Fe1 Hf4 Ir3 (space group I4/mmm, no. 139), neutral Ir_Hf, simulation box of 32 atoms
functional: r2SCAN
average outward relaxation of the first-neighbor shell around the defect: -0.008 Å
maximum change in position of a host atom: 0.278 Å